First-principles data

## gas-phase reaction HfCp2F2 → HfCp2F + F
ωB97M(2)//PBE0-D3(BJ) results
remark: not checked against measurements
bond dissociation enthalpy at 298 K: 601.9 kJ/mol